Calculated properties

formula	space group	functional	result
CaRb₂SnTe₄	I-42m	HSE	atomic volume 39.3 Å3/atom
Co₄Fe₃Si	I4/mmm	PET-OMat-S (machine-learned potential)	atomic volume 11.3 Å3/atom
Ti5Au	P4/mmm	GGA-PBEsol	ΔHf -0.15 eV per atom
CdCr₂GeO₆	R3	WC	maximum atom-resolved spin moment 2.608 μB